compound  symmetry  case  theory  result  expt.
Hg1 N1 Sb1 Ti1  P3m1  P = 2 GPa  GGA-PBE  lattice constant a 4.166 Å; c 6.117 Å; crystallographic density D$_x$ 6.939 g/cm3; mean NN distance 2.167 Å; smallest first-neighbour distance of antimony 2.715 Å; maximum first-shell Sb–neighbour separation r$_{max}$ 3.303 Å  -
lead metastannate (PbSnO$_3$)  I4/m  -1% equibiaxial strain in (001)  GGA-PBEsol  lattice constant a 13.06 Å; c 3.937 Å; crystallographic density D$_x$ 7.394 g/cm3; mean NN distance 2.039 Å; smallest first-neighbour distance of tin 1.957 Å; maximum first-shell Sn–neighbour separation r$_{max}$ 2.187 Å  unstrained PbSnO3 (phase not stated): density 8.1 g/cm³
S3 Se5 W4  Cm  +1.5% equibiaxial strain in (100)  PBE+D3(BJ)  lattice constant a 25.61 Å; unit-cell parameter b 3.280 Å; c 5.679 Å; crystallographic density D$_x$ 8.755 g/cm3; mean NN distance 2.471 Å; smallest first-neighbour distance of selenium 2.538 Å  -
Eu2 Ge2 O7 Zn1  P$\bar{4}$2$_1$m  -  PBE+U  lattice constant a 8.260 Å; c 5.408 Å  -
Bi1 Na2 O6 Ta1  P4/mmm  -  GGA-PBE  lattice constant a 4.081 Å; c 8.173 Å; crystallographic density D$_x$ 6.489 g/cm3; mean NN distance 2.169 Å; smallest first-neighbour distance of bismuth 2.040 Å; maximum first-shell Bi–neighbour separation r$_{max}$ 2.131 Å  -
Al4 W1  Cm  under uniaxial strain of +0.5% in the [001] direction  r²SCAN  lattice constant a 5.237 Å; unit-cell parameter b 17.66 Å; c 5.225 Å; crystallographic density D$_x$ 6.106 g/cm3; mean NN distance 2.609 Å; smallest first-neighbour distance of aluminum 2.540 Å  unstrained Al4 W1 (Cm): density 6.04 g/cm³ (X-ray)
Hg1 Pb2 Te3  Immm  -  GGA-PBE  lattice constant a 4.565 Å; unit-cell parameter b 6.454 Å; c 13.48 Å; crystallographic density D$_x$ 8.340 g/cm3; mean NN distance 3.170 Å  -
Fe1 O5 Sr1 Y2  P4/mbm  -  PBE+U  lattice constant a 6.500 Å; c 5.811 Å  -